First-principles data

## AuCd<sub>2</sub>AlS<sub>4</sub> [I-42m, No. 121]
AK13 results
computed band gap: 2.08 eV